{"compound": "DyMn6Sn6", "space_group": "P6/mmm", "method": "r²SCAN", "orbital-resolved DOS at EF for Dy 5d (eV⁻¹ per Dy atom)": 0.57, "orbital-resolved DOS at EF for Mn 3d (eV⁻¹ per Mn atom)": 0.67, "orbital-resolved DOS at EF for Sn 5s (eV⁻¹ per Sn atom)": 0.024, "orbital-resolved DOS at EF for Sn 5p (eV⁻¹ per Sn atom)": 0.26}
{"compound": "Sr5P2", "space_group": "C2/c", "method": "r2SCAN+rVV10", "average Bader volume of Sr [Å3]": 30.3, "average Bader volume of P [Å3]": 44.6}
{"compound": "RbLa2AgTe4", "space_group": "Cmcm", "method": "r2SCAN+rVV10", "electric field gradient Vzz at La [×10²¹ V/m²]": 1.38, "asymmetry parameter of the electric field gradient at La": 0.07, "absolute value of the nuclear quadrupole coupling constant of lanthanum [MHz]": 6.89, "La NQR frequency ν_NQR (highest line) [MHz]": 1.48}
{"compound": "CaRh2GaGe", "space_group": "I4mm", "method": "r²SCAN", "elastic shear modulus [GPa]": 50.4, "Young's modulus E [GPa]": 131, "Poisson's ratio": 0.30, "volumetric mass density [g/cm³]": 7.17, "inverse volume compressibility [GPa]": 106, "universal anisotropy index A^U": 0.28}
{"compound": "Ta2Mn2Ir2GaAl", "space_group": "P-4m2", "method": "r²SCAN", "number of 4s electrons per gallium atom in filled states": 1.1, "occupied Ga 4s band centre relative to the VBM [eV]": -8.20, "number of 4p electrons per gallium atom in filled states": 2.5, "occupied Ga 4p band centre relative to the VBM [eV]": -4.36, "number of 3p electrons per aluminum atom in filled states": 2.4, "occupied Al 3p band centre relative to the VBM [eV]": -4.24}
{"compound": "SbCl3", "space_group": "Pnma", "method": "r2SCAN+rVV10 shifted to the HSE06 gap", "refractive index na at 589 nm": 2.01, "index of refraction along b at a wavelength of 589 nm": 2.14, "index of refraction for c-polarized light (589 nm)": 2.07}
{"compound": "NbVCP", "space_group": "P63mc", "method": "r²SCAN", "⟨ε2^inter⟩ (800–2500 nm)": 40}
{"compound": "Sc4Cu3Ag", "space_group": "P4/mmm", "method": "r²SCAN", "ρλ along the worst axis [×10⁻¹⁶ Ω m²]": 12.5}
{"compound": "C16H20CuN4O6", "space_group": "P-1", "method": "r2SCAN+rVV10", "E_hull [meV atom⁻¹]": 182, "cohesive energy per atom [eV per atom]": 4.81, "volumetric mass density [g/cm³]": 1.70}
{"compound": "CuSnAs2", "space_group": "I-42d", "method": "r²SCAN", "orbital-resolved DOS at EF for Cu 3d (eV⁻¹ per Cu atom)": 0.45, "orbital-resolved DOS at EF for Sn 5s (eV⁻¹ per Sn atom)": 0.025, "orbital-resolved DOS at EF for Sn 5p (eV⁻¹ per Sn atom)": 0.18, "orbital-resolved DOS at EF for As 4s (eV⁻¹ per As atom)": 0.025, "orbital-resolved DOS at EF for As 4p (eV⁻¹ per As atom)": 0.75}
{"compound": "Sc6Ru5Ag", "space_group": "Immm", "method": "r²SCAN", "⟨ε2^inter⟩ (800–2500 nm)": 25}
{"compound": "Cu2FeO4", "space_group": "I41/amd", "method": "r2SCAN+U", "CIELAB lightness L*": 56, "a* coordinate in CIELAB color space": -1, "b* (CIELAB color)": -4, "chroma in the CIE L*a*b* colour space": 4}